Calculated properties

PBE+D3(BJ) gives GaAlNSb (Pmm2) (remark: doubtful: it includes the strain energy of another functional's geometry) a formation energy from the elements of -0.15 eV per atom.

PET-MAD-S 1.6+D3(BJ) (machine-learned potential) predicts that IrPS (Pmn2₁) has a G_H of 112.5 GPa, a Hill-averaged Young's modulus of 282.7 GPa, a Voigt-Reuss-Hill Poisson ratio ν_VRH of 0.256, a speed of sound (longitudinal, polycrystalline) of 6.142 km s⁻¹, a transverse acoustic velocity v_T in polycrystalline form of 3.517 km s⁻¹ and an elastic Debye temperature θ_D of 466.2 K.

PBE gives ZrTiS4 (P-4m2) a mean atomic volume of 19.6 A^3/atom.

PET-OMAD-S (machine-learned potential) predicts that Cd₃S₂Se (P3m1) ((0001) biaxial strain, ε = -1.5%) has a strain energy of 3.178 meV per atom and a mean in-plane stress (negative in compression) of -1.335 GPa.

PBE predicts that Co2NiSn6 (P-3m1) has a density of states within about 0.2 eV of the Fermi energy of 0.360 states/eV per atom.

PBEsol gives zinc phosphide (Ia-3) (pressure: 15 GPa) (remark: doubtful: the gap is so narrow that the bands may be crossed or inverted) a calculated direct band gap of 0.037 eV. Experimentally, Zn3P2 (tetragonal, P42/nmc) at ambient pressure has a band gap of 1.5 eV (direct).

SCAN gives pyrite-type HAlO₂ (+0.8% axial strain in the [001] direction) a calculated direct band gap of 6.445 eV.

PBE predicts that MoSeTe (P63mc) (-0.5% biaxial strain in the (0001) plane) has a calculated band-gap energy of 0.57 eV.

PBEsol predicts that SnSi2GeO8 (P1) has a frequency of the lowest Γ-point optical mode (negative values denote imaginary frequencies) of 70.30 1/cm, a ⟨ε_∞⟩ of 2.743 and a directionally averaged long-wavelength refractive index of 1.656.

LDA predicts that rock-salt HfC (Fm-3m) has a DOS(E_F) of 0.150 states/eV per atom and a ⟨v_F⟩ of 5.867 10⁵ m/s.

PBE0 gives La₄MgOS₆ (P6₃mc) a calculated direct band gap of 4.654 eV.

PBEsol predicts that ordered TiSi₀.₇₅Ge₀.₂₅ (Pmmm) (+2% biaxial strain in (010), no Poisson relaxation) (remark: doubtful) has a strain energy of 10.69 meV per atom.

revPBE+D3(BJ) predicts that Hg₂SbCl (R3m) has a formation energy from the elements of -0.07 eV per atom.

PBE gives gallium phosphide (P6₃mc) (at the lattice parameters of GaAs) a nearest-neighbor distance averaged over all atoms of 2.483 Å and a mean distance between the phosphorus site and the 4 closest atoms of 2.487 Å.

MACE-MPA-0 (machine-learned potential) gives a 2D form of molybdenum rhenium sulfide (MoReS₄) (isotropic in-plane strain of +1.5%) a strain energy of 8.307 meV per atom and an average in-plane stress (tensile positive) of 2.824 N/m.

r²SCAN gives Ag3Cu3Sn2 (Pm) a density of states within about 0.2 eV of the Fermi energy of 0.279 states/eV per atom.

PET-OMat-S (machine-learned potential) predicts that TiPt7Si5Ge3 (Pm) has a frequency of the lowest Γ-point optical mode (negative values denote imaginary frequencies) of 29.89 1/cm.

LDA predicts that ordered PtSi₀.₂₅Ge₀.₇₅ (Pm) (remark: doubtful: it includes the strain energy of another functional's geometry) has a formation energy from the elements of -0.53 eV per atom.

PBE predicts that zinc hafnium tin nitride (Zn₂HfSnN₄) (Pc) (+1.5% axial strain in the [010] direction) has a mean atomic volume of 13.9 A^3/atom.

PBE+D3(BJ) predicts that TiPBr (P3m1) ((0001) biaxial strain, ε = -1.5%) has a strain energy of 4.403 meV per atom and a mean in-plane stress (negative in compression) of -2.130 GPa.

PBEsol predicts that Ba2TiRuO6 (P4/mmm) (-2% biaxial strain in the (001) plane) has an a of 3.884 Å, a c-axis length of 8.105 Å, a mass per unit volume of 7.058 g/cm3, a nearest-neighbor distance averaged over all atoms of 2.114 Å, a shortest Ru–X distance (X in the first shell) of 1.942 Å and a longest center-to-vertex distance in the Ru coordination polyhedron of 2.052 Å.

HSE06@PBE gives ilmenite-type magnesium metastannate a calculated direct band gap of 4.604 eV.

LDA gives AuIn2 (Fm-3m) (remark: without LO-TO splitting) a top zone-centre optical mode of 127 1/cm.

GW (G0W0@PBE) gives zinc-blende silver iodide (+3% biaxial strain in (001), no Poisson relaxation) a calculated band-gap energy of 2.36 eV. In the lab, unstrained AgI (zincblende, F-43m) shows a band gap of 2.8 eV.

PBEsol gives SbTiNbO6 (P-1) (-1% biaxial strain in the (001) plane) a mean atomic volume of 12.0 A^3/atom.

PBE predicts that ordered Zr₀.₅Ti₀.₅Si (Pmn2₁) ((001) biaxial strain, ε = -0.8%) has a mean atomic volume of 16.2 A^3/atom.

MACE-MPA-0 (machine-learned potential) predicts that ordered WGe₀.₅Si₀.₅O₄ (Cmm2) (remark: without LO-TO splitting) has a top zone-centre optical mode of 730 1/cm.

PBEsol gives cesium gold fluoride (Cs₂AuF₄) (I4/mmm) an a of 4.685 Å, a c-axis length of 13.79 Å, a mass per unit volume of 5.911 g/cm3 and a nearest-neighbor distance averaged over all atoms of 2.392 Å.

PBE predicts that PbMg2SSe2 (P-3m1) has a frequency of the lowest Γ-point optical mode (negative values denote imaginary frequencies) of 62.50 1/cm.

TPSS gives scandium indium oxide (ScInO₃) (R3c) (+1.5% biaxial strain in (10-10), no Poisson relaxation) a m_h* (harmonic average over directions) of 1.848 mₑ.

MACE-MPA-0 (machine-learned potential) predicts that sodium indium chromium oxide (Na₂InCrO₄) (C2/m) ((001) biaxial strain, ε = -1.5%) has a strain energy of 3.686 meV per atom and a mean in-plane stress (negative in compression) of -3.388 GPa.

LAK gives scandium gallium aluminum antimonide (Sc₂GaAl₂Sb₅) (P1) (Cm-type order, 42% pairs of dissimilar atoms) (remark: doubtful: it includes the strain energy of another functional's geometry) a relative energy vs. Imm2 ordering of 2.383 meV per atom.